cubic CaSe2 [Pa-3] was studied in r²SCAN+rVV10, where its mean atomic volume equals 27.9 Å^3/atom.
As2S5 [Fdd2] was studied in r²SCAN+rVV10, where its K_0 equals 11 GPa.
Within r²SCAN+rVV10, triclinic Rb22Zn5As10O [P-1] is found to have an E_form of -0.58 eV per atom.
Within r²SCAN+rVV10, monoclinic Ag2BeSiSe4 [Pc] is found to have a G-modulus of 20 GPa and a tensile modulus of 54 GPa.